Calculated properties

Crystal, Symmetry, Case, Functional, Remark, Result
"alpha-cristobalite SiO₂ (101) surface, single silanol coverage 4.9 /nm²", -, "reaction O-SiMe3* + O3 → O-SiMe2(OOOMe)* (oxidant's insertion; following O-H* + SiMe3(NMe2) → O-SiMe3* + HNMe2; the grafted Si is bonded to one O of the surface), 1.63 nm² surface cell", r2SCAN+rVV10, -, TS distance between the Si and O atoms that become bonded 1.88 angstrom; TS distance between the C and O atoms that become bonded 3.03 angstrom; transition-state interatomic distance of the Si–C bond broken in the reaction 2.14 angstrom; lower bound on ν_imag at the transition state 186 cm^-1
Al(CH₃CH(CH₂)CH₃)Cp* → Al(CH₃CH(CH₂)CH₃)* + Cp* on Al/Sc-terminated Al₃Sc(111) (* = adsorbed), -, -, RPBE//rev-vdW-DF2, this method puts whole depositions too far uphill, ΔrE for separately adsorbed species -0.95 eV
gaseous CoBr3, -, name: cobalt tribromide, ωB97M-V//ωB97X-D3(BJ), not checked against measurements, vertical ionization energy 10.24 eV; adiabatic ionization energy (rearranged cation) 9.51 eV; AEA 4.66 eV
"clean (010) surface of orthorhombic NiSi (Pnma, b < a and b < c)", -, "reaction BuSH → SBu* + H* (by S-H scission; BuSH = butanethiol), 1.13 nm² supercell", RPBE//r2SCAN+rVV10, r2SCAN+rVV10 missed its lab check on barriers; the slab has a lower form, activation barrier from the adsorbed state 0.05 eV; transition-state energy referenced to the reactants at infinite separation -0.07 eV
the gas-phase dissociative ionization e⁻ + In(hfac) → In + hfac⁺ (rearranged) + 2 e⁻, -, hfac: hexafluoroacetylacetonato, B2GP-PLYP-D3(BJ)//ωB97X-D3(BJ), not checked against measurements, thermochemical threshold at 0 K 14.47 eV
splitting of adsorbed IrCl into iridium and chlorine adatoms on the (111) face of iridium already covered with 9.7 oxygen atoms per square nanometer, -, surface cell area 1.03 nm², rev-vdW-DF2, "this method missed its lab check on clean surfaces' barriers; the layer rearranges into a higher form than its reference, and a lower one may exist; the barrier may be too high, as the path starts above the reactants' lowest state; the saddle has no imaginary mode on a rigid slab; the search may have missed a lower arrangement of the layer", Ea from the adsorbed reactant 2.17 eV; reverse barrier referenced to the products adsorbed separately 1.57 eV
hexagonal La₂O₃, P-3m1, W on the La site, HSE06, a further charge may be stable, max. stable charge state q 3 e; minimum stable charge state -3 e
clean (0001) surface of ruthenium, -, "Cl atom (in CH3AlCl; bonded to Al, and to Ru of the surface) of reacted AlMeCl2 (split into CH3AlCl (on Ru) and Cl (on Ru)), surface coverage 0.99 nm⁻²", PBEsol ΔSCF on r2SCAN+rVV10 geometries, "its lab check passed, but had no case like this; other products may be lower", "Cl 2p3/2 binding energy (referenced to the Fermi level, calibrated to one measured line) 198.53 eV"
neutral Hf atom interacting with a neutral Au atom in vacuum, -, "head-on impact, CM-frame energies, lowest electronic state obtained", scalar-relativistic MP2, not checked against measurements, apsis of the collision at 300 eV 0.997 angstrom
a-InGaZnO₄ cooled at a rate of 270 × 10¹² K/s, -, "O atom (bonded to 2 In, 1 Ga and 1 Zn; to 1 In, 1 Ga and 1 Zn without the defect; 3.81 Å from the defect) at an O vacancy (charge 0; the missing O was bonded to 1 In, 1 Ga and 2 Zn; nearest metals In at 1.6 Å, Zn at 1.8 Å, Ga at 2.3 Å, Zn at 2.8 Å and Ga at 3.4 Å)", HSE06 on r2SCAN geometries, such values missed their lab check; a learned potential made the glass, ¹⁷O quadrupolar coupling constant C_Q -3.38 MHz
a free-standing (100) film of 5 cation layers cut from antipolar orthorhombic (Pbca) Hf0.5Zr0.5O2, -, "indexed on a 10.0 × 5.2 × 5.1 Å cell, Hf and Zr in alternate planes, bare", LDA on r2SCAN+rVV10 geometries, not checked against measurements, surface energy γ (mean of both faces) 2.2 J m⁻²; energy difference E − Em (m: bulk monoclinic P21/c phase) 749.7 meV per cation; parent-crystal ΔE vs. bulk monoclinic (P21/c) 26.8 meV per cation; absolute vacuum-level difference between the two surfaces 0.30 eV
gaseous TiCpH, -, name: (cyclopentadienyl)hydridotitanium, B2GP-PLYP-D3(BJ)//ωB97X-D3(BJ), "the singlet is spin-contaminated, so the true gap is probably about twice this", singlet energy relative to the triplet (without ZPE) 0.36 eV
w-AlN with 25% of the cation sites occupied by Mg and 25% by Zr (dopants filling adjacent c-planes in sequence), -, unstrained single-domain Al₂₄Mg₁₂Zr₁₂N₄₈ supercell, HSE06, not checked against measurements, elastic tensor component C11 271 GPa; elastic tensor component C12 111 GPa; elastic tensor component C13 117 GPa; elastic tensor component C33 231 GPa; elastic tensor component C44 64 GPa
gas-phase dissociation InH2(iPr)⁻ → InH(iPr)⁻ + H, -, -, ωB97M-V//ωB97X-D3(BJ), not checked against measurements, E_diss at 0 K 2.16 eV
MoF6 adsorbed on Si-terminated tetragonal MoSi2(112) precovered with 9.7 F per nm², -, 1.24 nm² cell, RPBE//rev-vdW-DF2, "the same calculation in rev-vdW-DF2 missed its lab check on clean surfaces; the surface itself rearranges; the layer rearranges into a higher form than its reference, and a lower one may exist; an adsorbed state may be short-lived; may include a further rebuilding of the surface", energy of adsorption (negative = exothermic) 0.15 eV
dissociation of adsorbed C₂H₅ into adsorbed CH₃CH and H on the Al/Rh-terminated RhAl(110) surface, -, -, RPBE//rev-vdW-DF2, -, Ea from the adsorbed reactant 0.69 eV